With DD-RSH-CAM, we obtain for the Ru(Mo) defect in 2H-MoS2 (remark: less sure for a partly filled d or f shell; a lower state may be missing) an acceptor ionization energy (0/-1) of 1.16 eV and a (0/-1) thermodynamic transition level below the conduction band edge of 0.31 eV.
With rev-vdW-DF2, we obtain for Ru(10-15): cyclo[C(CHCH2)CCCHCH]* → cyclo[C(CHCH)CCCHCH]* + H* (remark: not checked against measurements) a ΔE_rxn (species adsorbed separately) of -0.21 eV.
Calculations on a surface Ga atom (bonded to 3 As, and to Cl of the adsorbate; 0.3 Å below the adsorbate-free surface's top heavy atom) beside reacted HCl (split into Cl (on Ga) and H (on As)) on bare GaAs(110) surface (surface coverage 0.74 nm⁻²) with r2SCAN on r2SCAN+rVV10 geometries (remark: other products may be lower) yield a Ga Bader charge (ground state) of 0.91 e and a final-state Bader charge of Ga, including the core-hole charge of 0.89 e.
Calculations on the gas-phase dissociation Se(vinyl)Cl⁺ → Se(vinyl)⁺ (rearranged) + Cl with ωB97M-V//ωB97X-D3(BJ) (remark: not checked against measurements; a ground state's spin is unsure) yield a dissociation energy D_0 of 2.53 eV.
With HSE06, we obtain for Mg on Zn's site next to a vacancy of Zn in wurtzite ZnO [P63mc] (charge 0, spin 1, about C1 symmetry, nucleus: O with 3 Zn at 2.01 Å, with the most spin) a smallest-magnitude principal value of the ¹⁷O hyperfine tensor of 34.8 MHz, a ¹⁷O A-tensor eigenvalue of intermediate magnitude of 35.0 MHz, a principal component of A(¹⁷O) with the largest absolute value of -152 MHz and a core correction A1c to the ¹⁷O Fermi-contact hyperfine coupling of 53.8 MHz.
With HSE06 on r2SCAN geometries, we obtain for an In atom (bonded to 6 O; 3.51 Å from the defect) at interstitial H (charge +1; as a hydroxyl; nearest metals Ga at 2.3 Å, Zn at 2.6 Å, Zn at 2.8 Å, Ga at 3.3 Å and In at 3.5 Å) in underdense amorphous InGaZnO4 of density 5.24 g/cm³ (remark: such values missed their lab check, which had only other elements; a learned potential made the glass) a quadrupole coupling constant C_Q of ¹¹⁵In of 249 MHz.
With r2SCAN+rVV10, we obtain for the reaction SiH4(g) → SiH3* + H* (dissociative adsorption) at neighbouring atoms of two dimers in one row (bare Si and bare Si) on otherwise hydrogen-terminated Si(001) 2x1 surface (2.36 nm² simulation cell) a zero-point vibrational contribution to ΔE_ads in the pre-reaction state of 0.02 eV and a change in the product's energy relative to the separated reactants on including ZPE of 0.05 eV.
Calculations on rock salt-type ZnO:Ca (50% of cations) (zero external stress, random alloy modelled by one Zn24Ca24O48 SQS) with PBEsol (remark: not checked against measurements) yield an a lattice parameter of 4.545 Å.
With ωB97M-V//ωB97X-D3(BJ), we obtain for the gas-phase dissociation SiH3(dmp)⁺ (rearranged) → SiH2(dmp)⁺ + H (dmp: 3-dimethylaminopropyl) (remark: not checked against measurements) a dissociation energy D_0 of 0.25 eV.
Calculations on the surface reaction MoO2Br2(ads) + SiH3(ads) → MoO2Br(ads) + SiH3Br(ads) on Si-terminated tetragonal MoSi2(112) with harmonic transition-state theory on r2SCAN+rVV10//rev-vdW-DF2 (remark: the same calculation in rev-vdW-DF2 missed its lab check on barriers; the surface itself rearranges) yield a log10 of the reverse rate constant in s⁻¹ at 300 °C, per site at unit coverages of 2.5.
With r2SCAN, we obtain for an extra Rh atom in amorphous Si3N4 (charge 0, mean over cells) (remark: not checked against measurements; a learned potential made the glass; the guest binds to a flaw of the glass in some cells; a lower path may be missing) an activation barrier for moving 10 Å from the ground-state site of 3.03 eV.
Calculations on a substrate-free layer, 0.43 nm thick, parallel to the (110) plane of Al3 Sc1 [Pm-3m] (3-layer slab, Al-terminated on both sides) with PBEsol on rescaled r2SCAN geometries (remark: functionals differ widely on its moments) yield a largest local magnetic moment on any atom of 0.00 μB.